Compound; Case; Method; Mean length of the C-Co bonds to the surface [Å]; Mean Bader charge of a molecule's largest adsorbed fragment [e]; Change in the cell's dipole moment from the uninhibited surface (positive if its positive end points outward) [e Å]
clean Co(0001); full inhibitor layer of 3-hexyne (bound by hexyne → C6H9* + ½ H2), 1.47 nm² supercell, coverage of 3.4 molecules/nm²; r²SCAN+rVV10; 2.06; -0.87; 1.46